First-principles data

With r2SCAN, we obtain for BaSi4O9 (P321) a pressure dependence ∂ν_i/∂P of the highest-frequency vibration of 3.7 cm-1/GPa, a Grüneisen constant of the highest-frequency vibration of 0.42, a lowest mode gamma of vibrations at 50 cm-1 or higher of -1.4 and a bulk modulus B of 121 GPa. With r2SCAN, we obtain for double perovskite RuHoBa₂O₆ a pressure dependence ∂ν_i/∂P of the highest-frequency vibration of 7.6 cm-1/GPa, a Grüneisen constant of the highest-frequency vibration of 1.50, a lowest mode gamma of vibrations at 50 cm-1 or higher of -2.3 and a bulk modulus B of 153 GPa. With r2SCAN, we obtain for InRhLa (P-62m) a pressure dependence ∂ν_i/∂P of the highest-frequency vibration of 4.3 cm-1/GPa, a Grüneisen constant of the highest-frequency vibration of 2.30, a lowest mode gamma of vibrations at 50 cm-1 or higher of 1.5 and a bulk modulus B of 90 GPa. Calculations on Al₂Hf₅C₃ (R-3m) with r2SCAN yield a pressure dependence ∂ν_i/∂P of the highest-frequency vibration of 3.9 cm-1/GPa, a Grüneisen constant of the highest-frequency vibration of 0.96, a lowest mode gamma of vibrations at 50 cm-1 or higher of 0.87 and a bulk modulus B of 155 GPa. With r2SCAN, we obtain for BiB₂O₄F (P3₂) a pressure dependence ∂ν_i/∂P of the highest-frequency vibration of 7.9 cm-1/GPa, a Grüneisen constant of the highest-frequency vibration of 0.66, a lowest mode gamma of vibrations at 50 cm-1 or higher of -0.5 and a bulk modulus B of 95 GPa. Calculations on Ca3Cu2Zn2P4 (P-3m1) with r2SCAN yield a pressure dependence ∂ν_i/∂P of the highest-frequency vibration of 5.0 cm-1/GPa, a Grüneisen constant of the highest-frequency vibration of 1.17, a lowest mode gamma of vibrations at 50 cm-1 or higher of 0.34 and a bulk modulus B of 76 GPa. Calculations on Al₃Zr₄ (P6/mmm) with r2SCAN yield a pressure dependence ∂ν_i/∂P of the highest-frequency vibration of 5.6 cm-1/GPa, a Grüneisen constant of the highest-frequency vibration of 1.60, a lowest mode gamma of vibrations at 50 cm-1 or higher of 0.4 and a bulk modulus B of 112 GPa. With r2SCAN, we obtain for Al₄BaO₇ (C2/c) a pressure dependence ∂ν_i/∂P of the highest-frequency vibration of 6.2 cm-1/GPa, a Grüneisen constant of the highest-frequency vibration of 0.69, a lowest mode gamma of vibrations at 50 cm-1 or higher of -1.5 and a bulk modulus B of 107 GPa. Calculations on V₃AlO₉ (C2/c) with r2SCAN yield a pressure dependence ∂ν_i/∂P of the highest-frequency vibration of 3.8 cm-1/GPa, a Grüneisen constant of the highest-frequency vibration of 0.18, a lowest mode gamma of vibrations at 50 cm-1 or higher of -1.7 and a bulk modulus B of 48 GPa. Calculations on Al₃Fe₂Si (Fd-3m) with r2SCAN yield a pressure dependence ∂ν_i/∂P of the highest-frequency vibration of 5.2 cm-1/GPa, a Grüneisen constant of the highest-frequency vibration of 1.69, a lowest mode gamma of vibrations at 50 cm-1 or higher of 0.87 and a bulk modulus B of 134 GPa. Calculations on quadruple perovskite Fe₄Cu₃HoO₁₂ with r²SCAN+U yield a pressure dependence ∂ν_i/∂P of the highest-frequency vibration of 4.3 cm-1/GPa, a Grüneisen constant of the highest-frequency vibration of 1.49, a lowest mode gamma of vibrations at 50 cm-1 or higher of 0.2 and a bulk modulus B of 213 GPa. Calculations on SnCr₃N (P-4m2) with r2SCAN yield a pressure dependence ∂ν_i/∂P of the highest-frequency vibration of 6.9 cm-1/GPa, a Grüneisen constant of the highest-frequency vibration of 1.42, a lowest mode gamma of vibrations at 50 cm-1 or higher of 1.12 and a bulk modulus B of 115 GPa. With r2SCAN, we obtain for Pt3O4 (Pm-3n) (remark: In frozen waves, with the same functional and other k-points, the mode nearest to the one at 21i cm⁻¹ lies at 42, so that frequency is doubtful) a pressure dependence ∂ν_i/∂P of the highest-frequency vibration of 5.4 cm-1/GPa, a Grüneisen constant of the highest-frequency vibration of 1.86, a lowest mode gamma of vibrations at 50 cm-1 or higher of -8.6 and a bulk modulus B of 240 GPa. With r²SCAN+U+rVV10, we obtain for MnRe2O8 (C2/m) a pressure dependence ∂ν_i/∂P of the highest-frequency vibration of -0.7 cm-1/GPa, a Grüneisen constant of the highest-frequency vibration of -0.01, a lowest mode gamma of vibrations at 50 cm-1 or higher of -0.41 and a bulk modulus B of 16 GPa. Calculations on MnTa2O6 (Pbcn) with r²SCAN+U yield a pressure dependence ∂ν_i/∂P of the highest-frequency vibration of 3.0 cm-1/GPa, a Grüneisen constant of the highest-frequency vibration of 0.51, a lowest mode gamma of vibrations at 50 cm-1 or higher of -0.74 and a bulk modulus B of 152 GPa. With r²SCAN+rVV10, we obtain for 2H-MoS₂ (P6₃/mmc) a pressure dependence ∂ν_i/∂P of the highest-frequency vibration of 3.2 cm-1/GPa, a Grüneisen constant of the highest-frequency vibration of 0.27, a lowest mode gamma of vibrations at 50 cm-1 or higher of 0.15 and a bulk modulus B of 40 GPa. Measurements on it find a bulk modulus of 53.4 GPa. With r²SCAN+rVV10, we obtain for YTlSe₂ (R-3m) a pressure dependence ∂ν_i/∂P of the highest-frequency vibration of 4.3 cm-1/GPa, a Grüneisen constant of the highest-frequency vibration of 0.97, a lowest mode gamma of vibrations at 50 cm-1 or higher of 0.97 and a bulk modulus B of 46 GPa. Calculations on Ti3Zn3N (Fd-3m) with r2SCAN yield a pressure dependence ∂ν_i/∂P of the highest-frequency vibration of 5.7 cm-1/GPa, a Grüneisen constant of the highest-frequency vibration of 1.56, a lowest mode gamma of vibrations at 50 cm-1 or higher of 0.75 and a bulk modulus B of 150 GPa. Calculations on Al₃Sc₃C₂O₅ (P6₃/mmc) with r2SCAN yield a pressure dependence ∂ν_i/∂P of the highest-frequency vibration of 5.1 cm-1/GPa, a Grüneisen constant of the highest-frequency vibration of 1.22, a lowest mode gamma of vibrations at 50 cm-1 or higher of 0.4 and a bulk modulus B of 195 GPa. With r2SCAN, we obtain for MgCuLaSe₃ (P2₁/m) a pressure dependence ∂ν_i/∂P of the highest-frequency vibration of 6.7 cm-1/GPa, a Grüneisen constant of the highest-frequency vibration of 1.52, a lowest mode gamma of vibrations at 50 cm-1 or higher of -0.1 and a bulk modulus B of 56 GPa. With r2SCAN, we obtain for ordered Ga₁.₇₅Al₀.₂₅O₃ (P-1) a pressure dependence ∂ν_i/∂P of the highest-frequency vibration of 4.8 cm-1/GPa, a Grüneisen constant of the highest-frequency vibration of 1.14, a lowest mode gamma of vibrations at 50 cm-1 or higher of -0.8 and a bulk modulus B of 184 GPa. Calculations on PdScGe (P-62m) with r2SCAN yield a pressure dependence ∂ν_i/∂P of the highest-frequency vibration of 3.7 cm-1/GPa, a Grüneisen constant of the highest-frequency vibration of 1.86, a lowest mode gamma of vibrations at 50 cm-1 or higher of 1.38 and a bulk modulus B of 132 GPa. With r2SCAN, we obtain for BaB₆ (Pm-3m) a pressure dependence ∂ν_i/∂P of the highest-frequency vibration of 10.9 cm-1/GPa, a Grüneisen constant of the highest-frequency vibration of 1.47, a lowest mode gamma of vibrations at 50 cm-1 or higher of 0.21 and a bulk modulus B of 150 GPa. With r2SCAN, we obtain for Co₃DyB₂ (P6/mmm) a pressure dependence ∂ν_i/∂P of the highest-frequency vibration of 5.6 cm-1/GPa, a Grüneisen constant of the highest-frequency vibration of 1.94, a lowest mode gamma of vibrations at 50 cm-1 or higher of 0.6 and a bulk modulus B of 209 GPa.